crystal & space group & case & functional & minimum Hf–Te interatomic distance in charge state +1 [Å] & Δr(Hf) from the lattice site, q = +1 [Å] \\
\hline
BiSbTe$_3$ & P2/m & Hf dopant on a Bi site, alloy with an ordered atomic arrangement & HSE & 2.90 & 0.24 \\